Simulation summary

Task: estimate the PET-OMAD-S (machine-learned potential) result for ZrGeTe (P4/nmm, no. 129).
Answer: bulk modulus K 94 GPa

Task: estimate the r²SCAN result for Fr2AgAu5S4 (P-1, no. 2).
Answer: bulk modulus K 12 GPa

Task: estimate the PET-OMAD-S+D3(BJ) (machine-learned potential) result for RbMgSbCl6 (P312, no. 149).
Answer: bulk modulus K 18 GPa

Q: What does GGA-PBEsol give for Zr3Ag2AuAl3 (P-62m, no. 189)?
A: The bulk modulus K is 126 GPa.

Q: What does PET-OMat-S (machine-learned potential) give for BaLa2Ag3 (P4/mmm, no. 123)?
A: The bulk modulus K is 36 GPa.

Task: estimate the MACE-MPA-0 (machine-learned potential) result for KFeO6Cl (P312, no. 149).
Answer: bulk modulus K 36 GPa

Task: estimate the GGA-PBEsol result for CdB2ZrS3O3 (P1, no. 1).
Answer: bulk modulus K 33 GPa

Task: estimate the PET-OMat-S (machine-learned potential) result for La2Ir2Ni (Immm, no. 71).
Answer: bulk modulus K 108 GPa

Task: estimate the GGA-PBEsol result for InGaTlSb3 (Cc, no. 9).
Answer: bulk modulus K 43 GPa

Task: estimate the PBEsol+SOC result for K2H2Se (C2/c, no. 15).
Answer: bulk modulus K 18 GPa

Task: estimate the GGA-PBEsol result for Hg2InAlF4 (P1, no. 1).
Answer: bulk modulus K 8 GPa

Task: estimate the SevenNet-l3i5 (machine-learned potential) result for KAg2PO3S (Cm, no. 8).
Answer: bulk modulus K 36 GPa